Computed values

Y₁₀In₃Te₃ (P6̄2m, No. 189), sulfur substituting for tellurium, on 1 of 6 sublattice sites
functional: MACE-MPA-0 (machine-learned potential)
ΔE_sub: -0.14 eV